amorphous GeS$_2$ network, reaction S-S + H2O → S-OH + H-S of one molecule with one S-S bond, typical single bond, r = 2.05 Å, attacked S (1 S, 1 Ge), leaving S (1 S, 1 Ge, 101° to the bond) | r2SCAN on r2SCAN+rVV10 geometries (remark: barely checked against measurements; a learned potential made the glass; probably about 0.2 eV too low, to judge by coupled cluster on molecules; the highest of 2 saddles) | TS energy (relative to the isolated molecule and bare glass): 2.67 eV | E$_{act}$ with respect to the molecule's most favorable state next to the bond: 2.86 eV
Al(N(CH$_3$)$_2$)I* → AlI* + N(CH$_3$)$_2$* on the Al-terminated D0_23-ZrAl$_3$(110) surface | rev-vdW-DF2 (remark: this method puts whole depositions too far uphill) | reaction energy for separately adsorbed reactants and products: 0.17 eV
gaseous RuCl(CO), name: carbonylchlororuthenium | G0W0@ωB97X-D3(BJ)//ωB97X-D3(BJ) (remark: not checked against measurements; a ground state's spin is unsure) | binding energy of occupied level 7 counted down from the HOMO, degenerate levels counted once: 11.9 eV | binding energy of occupied level 8 counted down from the HOMO, degenerate levels counted once: 12.3 eV | binding energy of occupied level 9 counted down from the HOMO, degenerate levels counted once: 16.6 eV | binding energy of occupied level 10 counted down from the HOMO, degenerate levels counted once: 16.7 eV | binding energy of occupied level 11 counted down from the HOMO, degenerate levels counted once: 19.7 eV | binding energy of occupied level 12 counted down from the HOMO, degenerate levels counted once: 23.3 eV
single V atom adsorbed on Cu(110) | transition-state theory on r2SCAN+rVV10 (remark: this method missed its lab check on barriers; the adatom is metastable, as it's lower once it enters or rearranges the surface; the prefactor is assumed, and may be tenfold off) | Γ$_{ex}$ per path for adatom exchange with a surface atom at 25 °C: 2e+08 s⁻¹ | Γ$_{ex}$ per path for adatom exchange with a surface atom at 100 °C: 1.3e+09 s⁻¹ | Γ$_{ex}$ per path for adatom exchange with a surface atom at 250 °C: 1.1e+10 s⁻¹ | Γ$_{ex}$ per path for adatom exchange with a surface atom at 400 °C: 3.7e+10 s⁻¹